- CrAgGe2 (Pmm2): r2SCAN net magnetization 0.00 μ_B/atom
- La3ZrN4 (P-1): r2SCAN net magnetization 0.00 μ_B/atom